DFT results

r2SCAN predicts that Si substituting for O in zircon-type GdVO4 (4.17% Si substitution) has a total spin magnetic moment of the cell of 44 μ_B and a largest atomic spin magnetic moment of 6.938 μ_B.
HSE12s predicts that the (100) face of monoclinic Sr2ZnNAs (P21/m, #11) (19.5 Å thick layer) has a theoretical bandgap energy of 1.1 eV.
HSE06 predicts that a neutral vacancy on the S sublattice (site 1 of 5) in a sheet of Ta2Mo3S10 (30-atom simulation cell) has a theoretical maximum gap around the Fermi energy of 0.365 eV and a theoretical HOMO-LUMO gap of 0.000 eV.
HSE06 gives In substituting for Zn (site 5 of 5) in Mg2Zn5S6Se (R3m) (1 in 15) (remark: doubtful: it includes the strain energy of another functional's geometry) an energy of substitution of 2.0 eV.
PET-OMat-S (machine-learned potential) gives tetragonal MoCoNi2 (I4/mmm, #139) a mean atomic volume of 12 Å^3/atom.
PBEsol predicts that Hg substituting for In in InAuZrTe3 (P-1) (1 in 6) has an energy of substitution of 0.3 eV.
HSE06 predicts that a neutral vacancy on the K sublattice in tetragonal KIn2ClBr2 (I4/mmm, #139) (30-atom simulation cell) has a theoretical maximum gap around the Fermi energy of 2.218 eV and a theoretical HOMO-LUMO gap of 0.000 eV.
r2SCAN gives the (001) surface of KHfO3 (C2/c) (8.3 Å film) a specific surface energy of 1.0 J m⁻².